SevenNet-0 (machine-learned potential) gives Cu2InAlO4 (C2/m) (+0.5% biaxial strain in the (001) plane) (remark: without LO-TO splitting) an ω_max(Γ) of 663 cm⁻¹.